When P on the Si site complexed with the H interstitial (P_Si–H_i) in hafnon (HfSiO4) (charge state -2) is calculated with r2SCAN meta-GGA (remark: such values missed their lab check), the initial-state O 1s binding-energy shift from the perfect crystal (one atom 3.2 Å from the defect's centre) is -0.81 eV, the initial-state O 1s binding-energy shift from the perfect crystal (one atom 3.4 Å from the defect's centre) is -2.28 eV, the initial-state O 1s binding-energy shift from the perfect crystal (one atom 3.6 Å from the defect's centre) is -1.17 eV, the initial-state O 1s binding-energy shift from the perfect crystal (one atom 4.1 Å from the defect's centre) is -0.68 eV and the initial-state O 1s binding-energy shift from the perfect crystal (one atom 4.3 Å from the defect's centre) is -0.61 eV.